1. zirconium disulfide (ZrS₂), atomically thin sheet, two layers, parallel, S over S: rSCAN valence band maximum below the vacuum level 6.8 eV
2. molybdenum ditelluride (MoTe₂), atomically thin sheet, two layers, turned 180°, Te over a hollow: LDA valence band maximum below the vacuum level 5.2 eV
3. ordered In₀.₅Ga₀.₅Se, atomically thin sheet, two layers, turned 180°, Se over a hollow: r²SCAN+rVV10 (remark: doubtful) valence band maximum below the vacuum level 6.0 eV
4. gallium telluride (GaTe), atomically thin sheet, two layers, turned 180°, Te over Ga: PBE+D3(BJ) valence band maximum below the vacuum level 4.9 eV
5. calcium chloride (CaCl₂), atomically thin sheet, two layers, parallel, Cl over a deeper Cl: optB88-vdW valence band maximum below the vacuum level 8.1 eV
6. InGaSeTe, atomically thin sheet: rev-vdW-DF2 (remark: doubtful) valence band maximum below the vacuum level 5.0 eV
7. indium monosulfide (InS), atomically thin sheet: PBEsol+D3 valence band maximum below the vacuum level 6.6 eV
8. WSeTe, sheet, two layers, parallel, Te over W: rVV10 (remark: doubtful) valence band maximum below the vacuum level 5.4 eV
9. tungsten disulfide (WS₂), atomically thin sheet, two layers, parallel, S over W: LDA (remark: doubtful) valence band maximum below the vacuum level 5.5 eV
10. PtS2, sheet, two layers, turned 180°, S over a deeper S: HSE06@PBE (remark: doubtful) valence band maximum below the vacuum level 6.3 eV
11. PbHgTe₂, atomically thin sheet, two layers, parallel, Te over Te: rev-vdW-DF2 (remark: doubtful) valence band maximum below the vacuum level 5.2 eV
12. SnSiCS, sheet, two layers, turned 180°, Sn over Sn: PBEsol (remark: doubtful) valence band maximum below the vacuum level 3.8 eV